{"formula": "monoclinic Cd2Si2AsP3", "sg": "C2", "xc": "strained cells' levels (r2SCAN, without spin-orbit coupling)", "DP constant for holes [eV]": 0.9}
{"formula": "monoclinic YCu2ScTe4", "sg": "P2/m", "xc": "strained cells' levels (r2SCAN, without spin-orbit coupling)", "DP constant for holes [eV]": 2.0}
{"formula": "BiIn3S6", "sg": "P21/m", "xc": "strained cells' levels (r2SCAN, without spin-orbit coupling)", "DP constant for holes [eV]": 0.9}
{"formula": "Na2Ga2GeS6", "sg": "Fdd2", "xc": "strained cells' levels (r2SCAN, without spin-orbit coupling)", "DP constant for holes [eV]": 0.6}